Calculated properties

compound	space group	method	result
rhombohedral Sc4Au3 intermetallic	R-3m, rhombohedral	r2SCAN	ΔEf -0.71 eV per atom
cubic SrPt4Ag intermetallic	F-43m, cubic	WC	calculated band-gap energy 0.00 eV
triclinic Cs3LuBrCl5	P1, triclinic	r2SCAN	static εr 6.6
HfV3Ru4	P4/mmm	optB88-vdW	net magnetic moment μ 0.24 μB/atom
tetragonal yttrium lithium silicide Y2LiSi2	P4/mbm, tetragonal	HSE06	ΔEf -0.73 eV per atom
Na2ZnSnSe4	I-42m	r2SCAN	directionally averaged hole effective mass (harmonic mean) 1.374 m0; highest phonon frequency at q = 0 for the cell used in the calculation 242.3 1/cm
monoclinic YCuTeS	Cm, monoclinic	HSE06	ΔEf -1.34 eV per atom
trigonal niobium vanadium carbide Nb5VC6	P-3m1, trigonal	PET-OMat-S (machine-learned potential)	ΔEf -0.49 eV per atom
tetragonal Ir2Ag intermetallic	I4/mmm, tetragonal	r2SCAN	near-Fermi-level density of states (DOS, window half-width ≈ 0.2 eV) 0.765 states/eV per atom; Fermi-surface average of vF 3.957 10⁵ m/s; ħω_p (directional average) 5.161 eV; in-plane Drude plasma frequency 5.512 eV; free-carrier plasma energy in the c direction 4.377 eV; direction-averaged ρλ 10.05 10⁻¹⁶ Ω m²
rhombohedral Ge3InGaTe6	R3m, rhombohedral	r²SCAN+rVV10	lowest ω_opt(Γ) (< 0 if imaginary) 23.25 1/cm
tetragonal ZrHfGe2Sb2	P4mm, tetragonal	rSCAN	near-Fermi-level density of states (DOS, window half-width ≈ 0.2 eV) 0.323 states/eV per atom
orthorhombic HfZr2Pt3Ni3Zn3	Imm2, orthorhombic	r2SCAN	near-Fermi-level density of states (DOS, window half-width ≈ 0.4 eV) 0.600 states/eV per atom; highest phonon frequency at q = 0 for the cell used in the calculation 213.9 1/cm